First-principles data

crystal, space group, functional, volume per atom [Å3/atom]
rhombohedral SrBaO2, R-3m, r2SCAN meta-GGA, 19